Simulation summary

Crystal  Space group  Case  Method  Result
Ta8AlGaGe2  P422  +2.4% biaxial strain in the (001) plane  r2SCAN meta-GGA  unit cell dimension a 6.421 Å; cell length c 5.041 Å; ρ_calc 13.50 g/cc; mean nearest-neighbour distance 2.651 Å; distance from tantalum to the closest atom in its first coordination shell 2.716 Å; longest Ta bond length in the first coordination shell 3.427 Å
thallium(I) orthovanadate  Imm2  +0.75% uniaxial strain along [100]  r2SCAN meta-GGA  unit cell dimension a 5.924 Å; unit-cell edge length b 8.211 Å; cell length c 6.481 Å; ρ_calc 7.669 g/cc; mean nearest-neighbour distance 2.013 Å; distance from vanadium to the closest atom in its first coordination shell 1.706 Å
Sc2HfIr2  P-3m1  -  r2SCAN meta-GGA  unit cell dimension a 4.475 Å; cell length c 5.679 Å; ρ_calc 11.01 g/cc; mean nearest-neighbour distance 2.759 Å
CaInVF6  P312  -2.25% uniaxial strain along [0001]  HSE06 hybrid DFT  unit cell dimension a 5.750 Å; ρ_calc 3.249 g/cc; mean nearest-neighbour distance 2.079 Å; distance from calcium to the closest atom in its first coordination shell 2.270 Å; longest Ca bond length in the first coordination shell 2.270 Å; average strain perpendicular to the loading direction 0.416 %
CuNb2Sb3  P-4m2  +0.75% uniaxial strain along [001]  r2SCAN meta-GGA  unit cell dimension a 3.754 Å; cell length c 8.472 Å; ρ_calc 8.549 g/cc; mean nearest-neighbour distance 2.789 Å; distance from niobium to the closest atom in its first coordination shell 2.856 Å; longest Nb bond length in the first coordination shell 3.028 Å
RuNiAl2  Fm-3m  -  r2SCAN meta-GGA  unit cell dimension a 5.846 Å; ρ_calc 7.106 g/cc; mean nearest-neighbour distance 2.531 Å
Ga2AlBSb4  P3m1  -  r2SCAN meta-GGA  unit cell dimension a 4.174 Å; cell length c 13.93 Å; ρ_calc 5.248 g/cc; mean nearest-neighbour distance 2.518 Å; distance from gallium to the closest atom in its first coordination shell 2.597 Å; longest Ga bond length in the first coordination shell 2.655 Å
W3MoSe2Te6  P3m1  -1.2% uniaxial strain along [1-100]  r²SCAN+rVV10  unit cell dimension a 3.445 Å; cell length c 28.00 Å; ρ_calc 9.003 g/cc; mean nearest-neighbour distance 2.667 Å; distance from tungsten to the closest atom in its first coordination shell 2.559 Å; longest W bond length in the first coordination shell 2.712 Å